DFT results

We ran r2SCAN+D3(BJ) on AuS2Cl (space group C2221) (remark: doubtful) and found that its CBM effective mass is 0.94 m₀.

When CsAgC2 (space group No. 123) is calculated with DFT-LDA, the CBM effective mass is 0.44 m₀.

We ran GGA-PBEsol on PbCdSnS3 (space group No. 156) (remark: doubtful) and found that its CBM effective mass is 0.25 m₀.

When Cu2CrGaO4 (space group No. 12) is calculated with GGA-PBEsol, the CBM effective mass is 0.63 m₀.

We ran rVV10 on Mg3Zn2CdCl6 (space group No. 12) and found that its CBM effective mass is 0.24 m₀.

We ran r²SCAN on ordered In0.5Ga0.25Al0.25Sb0.5As0.25P0.25 (space group No. 8) and found that its CBM effective mass is 0.06 m₀.

When BiAs3S2Te4 (space group No. 160) is calculated with r2SCAN+D3(BJ), the CBM effective mass is 0.12 m₀.

We ran SCAN+rVV10 on ordered Cs0.5Rb0.5Cl (space group No. 123) and found that its CBM effective mass is 0.36 m₀.

When HgHfO3 (space group No. 167) is calculated with mBEEF, the CBM effective mass is 0.40 m₀.

We ran r²SCAN on ordered SrSe0.8Te0.2 (space group No. 87) (remark: doubtful) and found that its CBM effective mass is 0.39 m₀.

We ran GGA-PBEsol on BaMgAsH (space group No. 129) and found that its CBM effective mass is 0.58 m₀.

When barium metatantalate (space group No. 162) is calculated with WC (remark: doubtful), the CBM effective mass is 2.06 m₀.

When YAgSSe (space group Cmm2) is calculated with rMS-RPBEl, the CBM effective mass is 0.33 m₀.

We ran r2SCAN+rVV10 on ordered FrAuSe0.75S0.25 (space group No. 44) and found that its CBM effective mass is 0.33 m₀.

We ran HSE on tristrontium aluminate (space group No. 139) and found that its CBM effective mass is 0.59 m₀.

When Ba2ScO3Cl (space group No. 129) is calculated with GGA-PBEsol, the CBM effective mass is 0.57 m₀.

We ran LAK on ordered AlAs0.25Sb0.75 (space group No. 25) and found that its CBM effective mass is 0.26 m₀.

When RbLiCdS2 (space group No. 156) is calculated with PBEsol+D3(BJ), the CBM effective mass is 0.20 m₀.

When Ga4SnSb2S (space group I-42m) is calculated with TASK, the CBM effective mass is 0.06 m₀.

We ran GGA-PBEsol on Ti2Sn3C5 (space group No. 156) and found that its CBM effective mass is 0.74 m₀.

We ran r2SCAN+D3(BJ)-ATM on Rb3K3OS2 (space group No. 42) and found that its CBM effective mass is 0.39 m₀.

When Na2PbBr4 (space group No. 65) is calculated with TASK (remark: doubtful), the CBM effective mass is 0.76 m₀.

When ordered Ba0.25Sr0.25Ca0.5O (space group No. 123) is calculated with r²SCAN, the CBM effective mass is 0.55 m₀.

We ran LDA (VWN) on LiLuS2 (space group No. 141) and found that its CBM effective mass is 0.34 m₀.

We ran N12 on K3La3S3TeSe2 (space group No. 8) (remark: doubtful) and found that its CBM effective mass is 2.58 m₀.

We ran r2SCAN+D3(BJ) on CaAgSeI (space group No. 166) and found that its CBM effective mass is 0.35 m₀.

When CsLiS (space group P4/nmm) is calculated with DFT-LDA (remark: doubtful), the CBM effective mass is 0.67 m₀.

We ran GGA-PBEsol on OsRuAs4 (space group No. 10) (remark: doubtful) and found that its CBM effective mass is 0.33 m₀.

We ran GGA-PBEsol on In2Ga2BN5 (space group No. 119) and found that its CBM effective mass is 0.12 m₀.

We ran GGA-PBEsol on Ba3CaSe4 (space group P4/mmm) and found that its CBM effective mass is 0.41 m₀.

When SrSnS2 (space group No. 8) is calculated with DFT-LDA, the CBM effective mass is 0.22 m₀.

When Cs3Rb5Se4 (space group Pm) is calculated with DFT-LDA, the CBM effective mass is 0.26 m₀.